Computed values

WC predicts that rhombohedral LaY2B6 (space group #166) has a density of states N(E) averaged over approximately EF ± 0.2 eV of 0.440 states/eV per atom.
TASK predicts that rhombohedral SrBiSbB2O7 (space group #146) has a direction-averaged hole mass mh (harmonic mean) of 1.680 m0.
AM05 predicts that rhombohedral Ag3CuBr8 (space group #166) has a theoretical E_gap of 0.0 eV.
PET-MAD-S 1.6 (machine-learned potential) gives tetragonal Sc5AgSe8 (space group #82) (remark: without LO-TO splitting) a highest phonon wavenumber at q = 0 (without LO–TO splitting) of 308 cm⁻¹.
DFT-HSE06 gives Ca3Fe2O5Br2 (space group I4/mmm) a largest single-site spin moment (m_max) of 4.224 Bohr magnetons.
PBEsol+D3 predicts that rhombohedral SrAsH (space group #160) (+1.5% biaxial strain in the (0001) plane, other dimensions held) has a direction-averaged hole mass mh (harmonic mean) of 0.231 m0, a strain energy per atom of 2.402 meV atom⁻¹ and an average in-plane stress (σxx + σyy)/2 (tensile > 0) of 1.336 GPa.
DFT-HSE06 predicts that rhombohedral Al2CS (space group #166) has a theoretical minimum direct band gap of 1.608 eV.
EAM (force field) predicts that cubic PtAg3 (space group #221) (remark: without LO-TO splitting) has a highest phonon wavenumber at q = 0 (without LO–TO splitting) of 193 cm⁻¹.